Simulation summary

formula  case  functional  remark  minimum eigenvalue of the total (electronic + ionic) dielectric tensor  intermediate principal value of the static permittivity tensor  highest principal value of the static permittivity tensor
(V + N)-doped rutile TiO2 (16-f.u. cell, 1 Ti replaced with V, 1 O replaced with N)  clamped single-domain crystal at 0 K, lowest-energy atomic arrangement found, optimized at zero stress, space group Cm, referred to ideal rutile axes a ≤ b  PBEsol  the same calculation in r2SCAN+rVV10 missed its lab check; the cell is polar, so this may be a frozen ferroelectric's response; undoped rutile TiO2 comes out much too soft  169  215  317
TiO2 rutile with mixed substitutional and interstitial Zn doping (1 Ti-site Zn and 1 Zn_i per 16 f.u.)  clamped single-domain crystal at 0 K, lowest-energy atomic arrangement found, optimized at zero stress, space group Cm, referred to ideal rutile axes a ≤ b  LDA  the same calculation in r2SCAN+rVV10 missed its lab check; the rutile cell can't hold a distortion that may lower it; undoped rutile TiO2 comes out much too soft  85.5  112  151
rutile TiO2 with 2 Y for Ti and 1 Mo for Ti in 16 formula units  lowest arrangement found, stress-free, space group P1, the ideal rutile cell's axes a ≤ b, single domain at 0 K and fixed strain  LDA  the same calculation in r2SCAN+rVV10 missed its lab check; the rutile cell is partly reconstructed; the rutile cell can't hold a distortion that may lower it; the cell is polar, so this may be a frozen ferroelectric's response; undoped rutile TiO2 comes out much too soft  93.2  132  231
Pb-substituted Ruddlesden-Popper Sr5Ti4O13 (2 Pb on Sr sites per 2 f.u.)  lowest-energy configuration located, stress-free, space-group symmetry P-1, ideal Ruddlesden-Popper axes with a ≤ b, clamped single domain at 0 K  PBEsol  the same calculation in r2SCAN+rVV10 missed its lab check; a very soft mode makes the permittivity uncertain along one axis; functionals disagree over twofold along one direction  105  124  770
perovskite BaTiO3 with 1 Cd for Ba in 8 formula units  stress-free, space group Amm2, pseudocubic axes a ≤ b ≤ c, single domain at 0 K and fixed strain  LDA  the same calculation in r2SCAN+rVV10 missed its lab check; a very soft mode makes the permittivity uncertain along one axis; functionals disagree over twofold along one direction; functionals give different space groups; the cell is polar, so this may be a frozen ferroelectric's response; one mode may be slightly unstable  36.2  93.8  520
(Al, F) co-substituted perovskite SrZrO3 (1 Al on Zr sites and 1 F on O sites per 8 formula units)  lowest-energy configuration found, zero stress, space group P1, pseudocubic axes a ≤ b ≤ c, single-domain response at 0 K and constant strain  LDA  the same calculation in r2SCAN+rVV10 missed its lab check; the cell is polar, so this may be a frozen ferroelectric's response  25.9  28.6  41.1
Ruddlesden-Popper Ba5Ti4O13  stress-free, space group Fmm2, the ideal Ruddlesden-Popper cell's axes a ≤ b, single domain at 0 K and fixed strain  PBEsol  the same calculation in r2SCAN+rVV10 missed its lab check; functionals disagree over twofold along one direction; the cell is polar, so this may be a frozen ferroelectric's response  42.0  51.0  65.6
SrTiO3/CaTiO3 superlattice (perovskite structure, (110) orientation)  3 and 1 cation planes in turn, stress-free, space group Pnc2, pseudocubic axes a ≤ b, single domain at 0 K and fixed strain  PBEsol  the same calculation in r2SCAN+rVV10 missed its lab check; a very soft mode makes the permittivity uncertain normal to the layers; the cell is polar, so this may be a frozen ferroelectric's response; omits the quantum motion that keeps real SrTiO3 non-polar  74.9  426  580
rutile-type TiO2–GeO2 superlattice with (101) interfaces  stress-free stack of alternating 1- and 3-cation-plane slabs, P21/c, ideal rutile coordinate system, evaluated for one domain at 0 K and constant strain  LDA  the same calculation in r2SCAN+rVV10 missed its lab check; undoped rutile TiO2 comes out much too soft  16.8  108  109
(La, Ga) co-substituted perovskite BaTiO3 (4 La on Ba sites and 4 Ga on Ti sites per 8 formula units)  single SQS, unstressed, space group Cc (No. 9), a ≤ b ≤ c (pseudocubic), single-domain, T = 0 K, strain held fixed  r2SCAN+rVV10 with PBEsol's Born charges and ε∞  this method missed its lab check  63.7  75.9  87.0
perovskite-type KTaO3 in which niobium replaces 4 of the tantalum atoms in 8 formula units  single SQS, unstressed, space group Cc (No. 9), a ≤ b ≤ c (pseudocubic), single-domain, T = 0 K, strain held fixed  PBEsol  the same calculation in r2SCAN+rVV10 missed its lab check; the cell is polar, so this may be a frozen ferroelectric's response; the soft mode is very sensitive to the pseudopotentials  78.2  115  120
anatase TiO2 with 1 Gd for Ti and 1 F for O in 16 formula units  lowest arrangement found, stress-free, space group Pm, the ideal anatase cell's axes a ≤ b, single domain at 0 K and fixed strain  PBEsol  the same calculation in r2SCAN+rVV10 missed its lab check; functionals give different space groups; the cell is polar, so this may be a frozen ferroelectric's response  27.8  57.2  68.8
anatase TiO2 co-doped with 1 La and 1 P on Ti sites per 16 formula units  lowest-energy config. found, stress = 0, SG P1, ideal anatase axes, a ≤ b, single domain, const. strain, T = 0 K  LDA  the same calculation in r2SCAN+rVV10 missed its lab check; the cell is polar, so this may be a frozen ferroelectric's response  24.1  39.9  46.9
BaZrO3 in the perovskite structure with 1 H_i and 1 Zr-site Ga per 8 f.u.  lowest-energy configuration found, zero stress, space group P1, pseudocubic axes a ≤ b ≤ c, single-domain response at 0 K and constant strain  PBEsol  the same calculation in r2SCAN+rVV10 missed its lab check; its symmetry isn't settled  45.3  45.6  53.1
layered Ruddlesden-Popper perovskite Ca4Zr3O10  monodomain epitaxial (001) film, misfit strain -2%, P21/c symmetry, a ≤ b in the ideal RP setting, at 0 K and constant strain  r2SCAN+rVV10 with PBEsol's Born charges and ε∞  not checked against measurements; the Ruddlesden-Popper cell can't hold tilts that may lower it  22.8  26.8  35.6
(Nd, Al) co-substituted perovskite SrTiO3 (2 Nd on Sr sites and 2 Al on Ti sites per 8 formula units)  one SQS model, zero stress, Cm phase, pseudocubic setting a ≤ b ≤ c, monodomain state at 0 K, mechanically clamped  r2SCAN+rVV10 with PBEsol's Born charges and ε∞  this method missed its lab check; a very soft mode makes the permittivity uncertain along one axis; functionals disagree on whether it's polar; the cell is polar, so this may be a frozen ferroelectric's response; omits the quantum motion that keeps real SrTiO3 non-polar  89.4  138  325
perovskite SrZrO3 with 1 Ge for Zr in 8 formula units  stress-free, space group P-1, pseudocubic axes a ≤ b ≤ c, single domain at 0 K and fixed strain  LDA  the same calculation in r2SCAN+rVV10 missed its lab check  30.2  30.4  45.9